Calculated properties

According to SevenNet-l3i5 (machine-learned potential), Al5PtTi4 (P4/m) (+2.4% uniaxial deformation along [001]) (remark: doubtful: it relaxed to a cell whose proportions differ from the given one's by over 8%) has an energy relative to the unstrained structure of 2.441 meV/atom and an axial stress under uniaxial loading (tensile positive) of 1.884 GPa.
At the DFT-r2SCAN level, ZnSnGePAs (P1) (+2% biaxial strain in the (001) plane, other dimensions held) shows an energy relative to the unstrained structure of 8.000 meV/atom and an avg. in-plane stress (+ = tension) of 2.787 GPa.
At the rigid-ion Morse (force field) level, BaSrTi2O6 (BST50) (P4mm) (biaxial ε_∥ = -0.8%, (001) plane) (remark: doubtful) shows an energy relative to the unstrained structure of 1.166 meV/atom and an avg. in-plane stress (+ = tension) of -1.915 GPa.
According to DFT-r2SCAN, SnSi4Ge4C (Cm) (+1.5% biaxial strain in the (100) plane) has an energy relative to the unstrained structure of 5.241 meV/atom and an avg. in-plane stress (+ = tension) of 2.757 GPa.
At the PET-OMAD-S (machine-learned potential) level, Ir3Sn4 (C2/m) (-3.6% uniaxial deformation along [100]) shows an energy relative to the unstrained structure of 12.26 meV/atom and an axial stress under uniaxial loading (tensile positive) of -5.359 GPa.
According to MACE-MPA-0 (machine-learned potential), Cu2GeSTe3Zn (Cm) (biaxial ε_∥ = -2.4%, (001) plane) has an energy relative to the unstrained structure of 5.304 meV/atom and an avg. in-plane stress (+ = tension) of -1.368 GPa.
According to DFT-PBEsol, Ru2V3 (P4/mmm) (+2% (110) biaxial strain, out-of-plane dimension fixed) (remark: doubtful) has an energy relative to the unstrained structure of 18.06 meV/atom.
According to PET-OMAD-S (machine-learned potential), CuAlTe2 (I-42d) (+3% biaxial strain in the (001) plane, other dimensions held) has an energy relative to the unstrained structure of 16.80 meV/atom and an avg. in-plane stress (+ = tension) of 3.112 GPa.
At the Stillinger-Weber (force field) level, CdHgTe4Zn2 (Pm) (biaxial ε_∥ = -1.2%, (001) plane) shows an energy relative to the unstrained structure of 2.179 meV/atom and an avg. in-plane stress (+ = tension) of -0.947 GPa.
At the r²SCAN+D3(BJ)+SOC level, Na2UF8 (I4/mmm) (+3.6% biaxial strain in the (001) plane) shows an energy relative to the unstrained structure of 4.642 meV/atom and an avg. in-plane stress (+ = tension) of 1.350 GPa.
At the CHGNet 0.3.0 (machine-learned potential) level, As2CaCu6 (P4/mmm) (+1.12% shear, axes [110] and [001]) (remark: doubtful: it relaxed to a cell whose proportions differ from the given one's by over 8%) shows an energy relative to the unstrained structure of 0.225 meV/atom and a shear component of the stress tensor of 0.349 GPa.
According to GFN1-xTB (tight binding), Bi2Te3 (bismuth telluride) (Fdd2) (biaxial ε_∥ = -1%, (100) plane) (remark: doubtful: it relaxed to a cell whose proportions differ from the given one's by over 8%) has an energy relative to the unstrained structure of 0.892 meV/atom and an avg. in-plane stress (+ = tension) of -0.504 GPa.
At the MACE-MPA-0 (machine-learned potential) level, WIr3Co2 (C2/m) (-2.25% uniaxial strain along [001]) shows an energy relative to the unstrained structure of 5.532 meV/atom and an axial stress under uniaxial loading (tensile positive) of -5.567 GPa.
According to PET-OMat-S+D3(BJ) (machine-learned potential), kyanite (Al2O5Si) (-3.6% (100) biaxial strain, out-of-plane dimension fixed) has an energy relative to the unstrained structure of 37.03 meV/atom and an avg. in-plane stress (+ = tension) of -19.11 GPa.
According to DFT (LDA), B8 barium oxide (biaxial ε_∥ = -1%, (10-10) plane) has an energy relative to the unstrained structure of 1.766 meV/atom and an avg. in-plane stress (+ = tension) of -1.487 GPa.
At the PET-OMAD-S (machine-learned potential) level, Cs3Rb3Bi2 (P3m1) (-1.6% biaxial strain in the (0001) plane) shows an energy relative to the unstrained structure of 2.022 meV/atom and an avg. in-plane stress (+ = tension) of -0.393 GPa.
According to SevenNet-0 (machine-learned potential), CrB2 (chromium diboride) (R-3m) (biaxial ε_∥ = +1.2%, (10-10) plane) has an energy relative to the unstrained structure of 2.448 meV/atom and an avg. in-plane stress (+ = tension) of 4.378 GPa.
According to PET-MAD-S 1.6 (machine-learned potential), galena (lead sulfide) (biaxial ε_∥ = -0.5%, (110) plane) has an energy relative to the unstrained structure of 0.390 meV/atom and an avg. in-plane stress (+ = tension) of -0.482 GPa.
At the PET-OMat-S (machine-learned potential) level, A15 CoV3 (uniaxial [110] strain of +3%, laterally clamped) shows an energy relative to the unstrained structure of 10.80 meV/atom and an axial stress under uniaxial loading (tensile positive) of 9.071 GPa.
According to PET-MAD-S 1.6 (machine-learned potential), AgBr3Rb (I4/m) (+1% uniaxial deformation along [100]) (remark: doubtful) has an energy relative to the unstrained structure of 0.029 meV/atom and an axial stress under uniaxial loading (tensile positive) of 0.081 GPa.
At the r²SCAN+D3(BJ) level, Sb2Se2Te (R-3m) (+2% uniaxial deformation along [0001]) shows an energy relative to the unstrained structure of 0.998 meV/atom and an axial stress under uniaxial loading (tensile positive) of 0.562 GPa.
At the CHGNet 0.3.0 (machine-learned potential) level, Ba5O14SrTi4 (Amm2) (-0.5% uniaxial deformation along [001]) shows an energy relative to the unstrained structure of 0.148 meV/atom and an axial stress under uniaxial loading (tensile positive) of -0.643 GPa.
According to PET-OMat-S (machine-learned potential), Co3Ga2In2 (R-3m) (+0.75% biaxial strain in the (10-10) plane) has an energy relative to the unstrained structure of 0.987 meV/atom and an avg. in-plane stress (+ = tension) of 1.380 GPa.
According to DFT-PBEsol, MnPd5Si (P4/mmm) (biaxial ε_∥ = +1.2%, (001) plane) has an energy relative to the unstrained structure of 3.196 meV/atom and an avg. in-plane stress (+ = tension) of 2.883 GPa.
At the EAM (force field) level, Co3FeNi4 (Immm) (biaxial ε_∥ = +1.6%, (100) plane) shows an energy relative to the unstrained structure of 2.591 meV/atom and an avg. in-plane stress (+ = tension) of 2.139 GPa.
At the MACE-MPA-0 (machine-learned potential) level, CoFe2Ni3Pt2 (Pmmm) (-1.5% uniaxial deformation along [100]) shows an energy relative to the unstrained structure of 1.771 meV/atom and an axial stress under uniaxial loading (tensile positive) of -2.898 GPa.
At the MACE-MPA-0 (machine-learned potential) level, AlTiZn (P63/mmc) (-2% uniaxial deformation along [1-100]) shows an energy relative to the unstrained structure of 4.656 meV/atom and an axial stress under uniaxial loading (tensile positive) of -5.021 GPa.
According to MACE-MPA-0 (machine-learned potential), Fe2Si (diiron silicide) (P-3m1) (biaxial ε_∥ = -1%, (0001) plane) has an energy relative to the unstrained structure of 3.320 meV/atom and an avg. in-plane stress (+ = tension) of -4.963 GPa.
At the PET-MAD-S 1.6 (machine-learned potential) level, ScSiGeTaO8 (I-4m2) (+1.6% biaxial strain in the (001) plane) shows an energy relative to the unstrained structure of 6.218 meV/atom and an avg. in-plane stress (+ = tension) of 5.619 GPa.
At the MACE-MPA-0+D3(BJ) (machine-learned potential) level, orthorhombic antimony trisulfide (biaxial ε_∥ = +1.5%, (100) plane) shows an energy relative to the unstrained structure of 2.598 meV/atom and an avg. in-plane stress (+ = tension) of 1.125 GPa.
According to GFN1-xTB (tight binding), hcp copper (biaxial ε_∥ = +3%, (0001) plane) has an energy relative to the unstrained structure of 7.110 meV/atom and an avg. in-plane stress (+ = tension) of 2.689 GPa.
At the PET-OMat-S (machine-learned potential) level, Ga4HfZn2Zr (I4/mmm) (biaxial ε_∥ = +1%, (110) plane) shows an energy relative to the unstrained structure of 2.013 meV/atom and an avg. in-plane stress (+ = tension) of 1.863 GPa.